Computed values

La2NI3 [P-1] | vdW-DF-cx | energy of formation: -1.66 eV/atom
ScMn3Si [Fm-3m] | r²SCAN | net moment: 0.01 μB/atom
SnSF2 [P-6m2] | r2SCAN+rVV10 | energy of formation: -1.84 eV/atom
MnTi2O6 [I4_1md] | r2SCAN+U | shear modulus: 121 GPa | Young's modulus: 309 GPa
Ge2Se5 [C2] | r2SCAN+rVV10 | volume: 27.1 Å³/atom
BeSnP2 [I-42d] | r²SCAN | bulk modulus: 79 GPa
wolframite-type InVO4, (111)-oriented surface | GGA-PBEsol | surface energy: 0.76 J/m2
FeNb5O14 [P-1] | r²SCAN | volume: 13.6 Å³/atom
MAB phase Mn2AlB2 [Cmmm], j: 1.15, double counting: fixed, bands: r2scan, kelvin: 600 | r2SCAN+DMFT at 600 K with J = 1.15 eV and a fixed double counting | magnetic ions' share of the states at the poorer edge of the gap by DMFT, taken as 0 if there is no gap or a wide band sets it: 0.00 %
Cr2GeO5 [P4_1] | r2SCAN+U | calculated least direct gap: 2.58 eV
LiFe4N4 [I4/m], (110)-oriented surface | r²SCAN | surface energy: 1.08 J/m2
Ba4Be4Si19 [P-43n] | r²SCAN | calculated band gap: 0.14 eV